First-principles data

tetragonal CsSnBr2Cl (space group #123)
functional: r2SCAN meta-GGA
electron band mass: 0.13 m_e

monoclinic Co2PtCu (space group #10)
functional: DFT (PBEsol)
mean interatomic distance between platinum and its 12 nearest neighbouring atoms: 2.574 Å

CdF2, 2D sheet, two layers, turned 180°, F over Cd
functional: HSE06 hybrid DFT
remark: doubtful
valence band maximum below the vacuum level: 10.0 eV

InSe, 2D sheet, two layers, parallel, Se over Se
functional: PBE+D3
EA: 4.6 eV